Simulation summary

- TaNb4Cu4Si4 [I4/m, tetragonal]: HSE12s mean density of states in a window of roughly ±0.4 eV centred on E_F 0.243 states/eV per atom
- 1T-HfTe2 [P-3m1, trigonal], substitutional Ir impurity at the Hf site (IrHf), 1/9 substitution: r²SCAN mean density of states in a window of roughly ±0.4 eV centred on E_F 0.214 states/eV per atom
- ScZr2PdCu2Al3 [Amm2], Cd substituting for Pd, 1 in 4: HSEsol mean density of states in a window of roughly ±0.4 eV centred on E_F 0.469 states/eV per atom
- SrHf2N3 [C2/m, monoclinic], substitutional P impurity at the N site (PN) (4-fold site), 1/15 substitution: SG4 mean density of states in a window of roughly ±0.4 eV centred on E_F 0.265 states/eV per atom
- TaNiPdAu [F222, orthorhombic]: r²SCAN mean density of states in a window of roughly ±0.4 eV centred on E_F 0.651 states/eV per atom, arithmetic mean of the Voigt and Reuss shear moduli 63.22 GPa, Young's modulus E in the Hill approximation 173.3 GPa, energy of mixing ΔE_mix (reference states: TaPd2Au and TaNi2Au, both in space group I4/mmm) 37.58 meV atom⁻¹, VRH Poisson's ratio 0.371, longitudinal sound velocity v_l (polycrystalline) 4.501 km/s
- Ti5TaC5 [P-1, triclinic], neutral Ta antisite on the Ti site (TaTi) (site 2 of 3), 33 atoms per supercell: r²SCAN (remark: doubtful: the average over energy may be far from the value at the Fermi level itself, and can even change the other way) mean density of states in a window of roughly ±0.4 eV centred on E_F 0.349 states/eV per atom
- Fe4CoNi15 [P4/mmm, tetragonal], substitutional Al impurity at the Fe site (AlFe) (site 1 of 2), 25% Al doping: MS-PBEl mean density of states in a window of roughly ±0.4 eV centred on E_F 0.683 states/eV per atom, degree of spin polarisation around E_F -54.58 %, M_tot per cell 20.51 μB, maximum site-projected spin moment 3.091 μB
- Pd20Te7 [R-3, rhombohedral], substitutional Ag impurity at the Pd site (AgPd) (site 3 of 4), 1/20 substitution: r²SCAN+rVV10 mean density of states in a window of roughly ±0.4 eV centred on E_F 0.421 states/eV per atom
- MoCo2Cu [I4/mmm, tetragonal]: r²SCAN mean density of states in a window of roughly ±0.4 eV centred on E_F 0.675 states/eV per atom, arithmetic mean of the Voigt and Reuss shear moduli 107.3 GPa, Young's modulus E in the Hill approximation 282.9 GPa, elastic stiffness constant C11 336.9 GPa, elastic stiffness constant C12 210.7 GPa, elastic stiffness constant C13 221.3 GPa
- Ga12Al6ON14As3 [P31m, trigonal]: r²SCAN+D4 mean density of states in a window of roughly ±0.4 eV centred on E_F 0.136 states/eV per atom
- TaNbC [P3m1, trigonal], neutral Ta vacancy (VTa), 27 atoms per supercell: PBEsol mean density of states in a window of roughly ±0.4 eV centred on E_F 0.484 states/eV per atom
- Sc2Pd2Sn [P4/mbm], Pb substituting for Sn, 1 in 6: optPBE-vdW mean density of states in a window of roughly ±0.4 eV centred on E_F 0.598 states/eV per atom
- Mg2RuSn [P63/mmc, hexagonal]: r²SCAN (remark: doubtful: the average over energy may be far from the value at the Fermi level itself, and can even change the other way) mean density of states in a window of roughly ±0.4 eV centred on E_F 0.575 states/eV per atom
- Nb5S2 [P-1, triclinic], neutral S self-interstitial (S_i), 28 atoms per supercell: r²SCAN mean density of states in a window of roughly ±0.4 eV centred on E_F 0.637 states/eV per atom
- CoCuInSb [Pmn21, orthorhombic]: vdW-DF3-opt2 mean density of states in a window of roughly ±0.4 eV centred on E_F 0.553 states/eV per atom
- PtAuAg2 [Pmm2, orthorhombic]: r²SCAN+rVV10 mean density of states in a window of roughly ±0.4 eV centred on E_F 0.339 states/eV per atom